First-principles data

- Cl-covered Rh(100) at a coverage of 7.0 Cl atoms/nm², starting from the clean surface, simulation cell with a 1.15 nm² cross-section parallel to the surface: r²SCAN+rVV10 (remark: its electronic state is in doubt; r2SCAN+rVV10's magnetism here may be an artefact) mean atoms-in-molecules (AIM) charge by Bader partitioning for added Cl with Rh coordination number 4 -0.43 e, average Cl-Rh distance for added Cl with 4 bonded Rh neighbors 2.510 Å
- H-covered NbN(100) at a coverage of 1.3 H atoms/nm², starting from the clean surface, simulation cell with a 0.78 nm² cross-section parallel to the surface: r²SCAN+rVV10 mean atoms-in-molecules (AIM) charge by Bader partitioning for added H with Nb coordination number 1 -0.48 e, average H-Nb distance for added H with 1 bonded Nb neighbors 1.810 Å
- initially bare rutile SnO2(110), after adsorbing 7.0 HBr per nm², 1.29 nm² cell: r²SCAN+rVV10 (remark: a rebuilt layer, which a real surface needn't reach; sensitive to the slab's thickness) mean atoms-in-molecules (AIM) charge by Bader partitioning for added H with O coordination number 1 0.60 e, average H-O distance for added H with 1 bonded O neighbors 1.030 Å
- initially bare Nb(110), after adsorbing 13.0 N per nm², 0.92 nm² cell: r²SCAN+rVV10 (remark: a rebuilt layer, which a real surface needn't reach) average Bader effective charge of introduced N bonded to 6 Nb, at least one at a height exceeding 0.6 Å above that N -1.74 e, avg. N-Nb bond length (added N bonded to 6 Nb, ≥1 of them over 0.6 Å above it) 2.163 Å